Computed values

Compound & Symmetry & System & Theory & Remark & Result \\
\hline
O vacancy near the SiO2/polar-GaN interfaces & - & 3.0 Å into the amorphous SiO2 from interface 1, the Ga face, (0001), of GaN against SiO2, total charge +1, reaction: Si-H-Si → Si-Si + H on a nearby anion & HISS + transition-state theory with a kT/h prefactor & one path at one site in one model; not checked against measurements & log10 k_f (k_f in s⁻¹, ZPE-corrected) at 125 °C -17.7; log10 k_f (k_f in s⁻¹, ZPE-corrected) at 400 °C -5.0 \\
indium gallium zinc oxide & R3m, No. 160 & P atom occupying an O lattice site, ordered approximation, O position with 3 Ga + 1 Zn in the first coordination shell, net defect charge -1 & r²SCAN + T-matrix & not checked against measurements; the defect's scattering is probably a little low; a charged defect's resonance can depend on the cell's size; the real, disordered material conducts heat much less well & minimum resonant phonon-scattering frequency, sharp or broad, from the phase shifts δ(ω) 2.0 THz \\
hafnon (hafnium silicate) & - & defect pair of a F atom occupying an O lattice site and a Si antisite on the Hf site, lowest-energy configuration for each charge state & DFT-HSE06 & not checked against measurements & change in defect formation energy at -1.5% volumetric strain under hydrostatic deformation, charge state +1, Fermi level at the VBM -142 meV; change in defect formation energy at +1.5% volumetric strain under hydrostatic deformation, charge state +1, Fermi level at the VBM 115 meV; ΔE_form (-2% biaxial strain, (001) plane, q = +1, E_F at VBM) -680 meV; ΔE_form (+2% biaxial strain, (001) plane, q = +1, E_F at VBM) 507 meV; formation enthalpy change of the defect in charge state +1 with uniaxial loading along [100] to -1% strain, preferred orientation, Fermi energy at the valence-band edge -232 meV; formation enthalpy change of the defect in charge state +1 with uniaxial loading along [100] to +1% strain, preferred orientation, Fermi energy at the valence-band edge 46 meV \\
clean GaAs(110) & - & reaction Si2H6(g) → SiH3* + SiH3* (dissociative adsorption; SiH3 goes to the Ga atom and SiH3 to the As atom) at two bonded surface atoms (bare Ga and bare As), 1.35 nm² cell & transition-state theory on HSE06-D3(BJ)//r²SCAN+rVV10 & r2SCAN+rVV10 missed its lab check on barriers & log10 of the number of barrier crossings per second per free site from the gas at 1 Torr, 400 °C -2.7; log10 of the number of barrier crossings per second per free site from the gas at 1 Torr, 550 °C -1.8; log10 of the number of barrier crossings per second per free site from the gas at 1 Torr, 700 °C -1.2; log10(k/s⁻¹) from the adsorbed state at 400 °C 3.6; log10(k/s⁻¹) from the adsorbed state at 550 °C 5.1; log10(k/s⁻¹) from the adsorbed state at 700 °C 6.1 \\